DFT results

We ran r²SCAN+rVV10 on Ba3Pr4P5 (P-3m1) (remark: 4f moments left out; the magnetic order is undecided) and found that its largest atom-resolved magnetic moment is 0.11 Bohr magnetons, its saturation magnetization is 0.03 T and its abs(P(E_F)) is 1 %.

We ran r2SCAN on FeGa₂Al (P4₂/mnm) and found that its largest atom-resolved magnetic moment is 0.59 Bohr magnetons, its saturation magnetization is 0.00 T and its energy by which FM order is favored over the best competing order is -2 meV per magnetic atom.